GGA-PBE gives rhombohedral MoAu in R-3m a volume of 17 Å³ per atom.
GGA-PBE predicts that the (110) surface plane of orthorhombic tridymite (silica) in C2221 (4.4 Å thick) has an electron affinity of 2.9 eV. When SiO2 (amorphous) is measured, the electron affinity is 0.9 eV (298 K).
PET-MAD-S 1.6 (machine-learned potential) gives the (100) surface plane of orthorhombic ruthenium diboride (8.6 Å thick) a surface energy of 2.9 J/m².
r2SCAN+D3(BJ) gives an ultrathin sheet of monoclinic In4Ga2TeSe5 in Cm (number of layers: 2) a cleavage energy of 0.3 J/m².
GGA-PBE predicts that the (110) surface plane of inverse Heusler Mn2CoSi (7.9 Å thick) (remark: doubtful) has a magnetic moment of 1.1 μB per atom.
LDA gives the (001) surface plane of FeB-type lanthanum monosilicide in Pnma (5.9 Å thick) a mean distance to the nearest neighbour of 2.679 Å, a distance between the film's outermost nuclei of 4.301 Å and a shortest distance between two atoms of 2.446 Å.
r²SCAN gives the (010) surface of TiNbGe4 in Amm2 (5.6 Å film) a work function of 4.6 eV.
PBE+D3(BJ) gives monoclinic SnPtSe4 in C2/m a lattice constant a of 12.74 Å, a lattice constant b of 3.810 Å, a lattice constant c of 6.578 Å, a density of 7.604 g/cm³, a mean distance to the nearest neighbour of 2.563 Å and a β of the conventional cell of 120.6 °.
r²SCAN gives the (010) surface plane of orthorhombic WSiGe in Pmmn (12.1 Å thick) a density of states within about 0.2 eV of the Fermi level of 0.501 states/eV per atom.
MACE-MPA-0 (machine-learned potential) predicts that hexagonal YMn6SnSi3Ge2 in P-6m2 has a formation energy of -0.3 eV per atom.
rVV10 gives monoclinic ZrMo3Te8 in Pm a calculated band gap of 0.0 eV.
GGA-PBE gives the (110) surface plane of Heusler FeCo2Ge in Fm-3m (6.1 Å thick) a work function of 4.7 eV.
RPBE predicts that tetragonal Y2ScInN4 in I-4m2 has a calculated widest gap near the Fermi level of 0.805 eV and a calculated gap between filled and empty levels of 0.805 eV.
GGA-PBEsol gives a neutral Cd vacancy (next to 10 Cd and 2 Sn) in Cd5Sn in R32 (24-atom cell, Sn-rich) a formation energy of 0.3 eV.
GGA-PBEsol gives Mg_{Ta}^{×} in rhombohedral Mg2TaMoO6 in R3 (40-atom simulation cell) (remark: not the ground state) a calculated gap between filled and empty levels of 0.061 eV.
r2SCAN+rVV10 gives the (010) surface plane of wolframite-type scandium tantalate (11.4 Å thick) an ionization energy of 7.3 eV.